Formula, Symmetry, System, Theory, Remark, Result
cubic hafnium vanadium oxide (HfV2O7), No. 205, "point defect In_Hf, 1 of 4 replaced", r2SCAN, doubtful, ΔE_sub 8.51 eV
trigonal Zr3S2Se4, No. 156, "point defect Br_Se (site 4 of 4), 1 of 16 replaced", rVV10, doubtful, net spin magnetic moment per cell 0.266 μ_B; maximum atom-resolved spin moment 0.039 μ_B
monoclinic La2Pd6BSn, No. 12, "point defect V_Pd[0], vs. pure elements, 30 atoms/cell", r2SCAN, -, formation enthalpy 1.48 eV
orthorhombic barium tin oxide (Ba2SnO4), No. 40, -, r2SCAN, -, mh* (harmonic average over directions) 1.000 m_0
PtPdSn4, P4/mmm, "neutral Pd interstitial, 24-atom cell", rev-vdW-DF2, -, electronic DOS in a window of about ±0.4 eV centered on the Fermi energy 0.429 states/eV per atom
trigonal molybdenum ruthenium iridium oxide (MoRuIrO6), No. 156, "(11-20)-oriented surface, 6.9 Å thick film", PBEsol, doubtful, net magnetic moment μ 0.10 μ_B/atom
tetragonal intermetallic PtAu8, No. 139, -, MACE-MPA-0 (machine-learned potential), -, bulk modulus B0 146 GPa
tetragonal lutetium copper arsenide (LuCuAs2), No. 129, -, r²SCAN+SOC, -, electronic DOS in a window of about ±0.2 eV centered on the Fermi energy 0.192 states/eV per atom
tetragonal rhodium zinc silicide (Rh5Zn4Si), No. 123, "(110)-oriented surface, 4.2 Å thick film", SevenNet-0 (machine-learned potential), -, surface energy per unit area 1.66 J/m²
thortveitite-type In2Si2O7, -, -, MS-B86bl, -, computed maximum bandgap in the neighbourhood of the Fermi energy 3.447 eV; computed HOMO-LUMO gap 3.447 eV
tetragonal barium rhodium palladium antimonide (BaRhPdSb2), No. 129, "(100)-oriented surface, 9.4 Å thick film", optB88-vdW, -, electronic DOS in a window of about ±0.2 eV centered on the Fermi energy 0.708 states/eV per atom
tetragonal intermetallic Nb4WMo5, No. 123, "(110)-oriented surface, 9.0 Å thick film", LDA, doubtful: it includes the strain energy of another functional's geometry, surface energy per unit area 3.14 J/m²